Calculated properties

[r²SCAN+rVV10] amorphous SiO2 with 4.1×10¹⁴ OH/cm², reaction OH* + toluidine → C7H8N* + H2O (toluidine = p-toluidine), 1.45 nm² surface unit cell (remark: one patch of a glass that a learned potential made; the slab has a lower form): bond distance of the new Si-N bond in the final state = 1.71 Å